Pca2_1 ZrO2 (101) slab in vacuum (6 cation layers), polar axis: c, cell area: 37 Å², adsorbed H2O: 3 per face, H⁺ moved from positive to negative face: 1; one-shot HSE06 on r2SCAN+rVV10 orbitals and geometries (remark: not checked against measurements; sensitive to the arrangement of H); IP − IP_bare (each from the bulk valence band edge and averaged over both faces) -0.47 eV
Pca2_1 HfO2 (101) slab in vacuum (8 cation layers), polar axis ∥ c, double-sided HF adsorption at 1 per 36 Å² per face; one-shot HSE06 on r2SCAN+rVV10 orbitals and geometries (remark: not checked against measurements; sensitive to the arrangement of H); IP − IP_bare (each from the bulk valence band edge and averaged over both faces) 1.13 eV
free-standing (110) slab of tetragonal (P42/nmc) Hf0.5Zr0.5O2 with 6 cation layers, indexing cell: 3.6 × 3.6 × 5.2 Å, cation order: alternating Hf/Zr planes, HF coverage: 1 per 26 Å² cell on each face; one-shot HSE06 on r2SCAN+rVV10 orbitals and geometries (remark: not checked against measurements; it may have no barrier to the lower form; sensitive to the arrangement of H; only metastable); IP − IP_bare (each from the bulk valence band edge and averaged over both faces) -0.03 eV
a free-standing (101) film of 4 cation layers cut from anatase (I41/amd) TiO2, 2×1 cell, with 1 H2O taken up on each face per 39 Å² cell; one-shot HSE06 on r2SCAN+rVV10 orbitals and geometries (remark: not checked against measurements; sensitive to the arrangement of H); IP − IP_bare (each from the bulk valence band edge and averaged over both faces) -0.55 eV
free-standing θ-Al2O3(100) slab (C2/m) with 6 cation layers, hkl for a 11.8 × 2.9 × 5.6 Å cell, 2×1 in-plane cell, +1 H2O per face per 33 Å²; one-shot HSE06 on r2SCAN+rVV10 orbitals and geometries (remark: not checked against measurements; sensitive to the arrangement of H); IP − IP_bare (each from the bulk valence band edge and averaged over both faces) -1.27 eV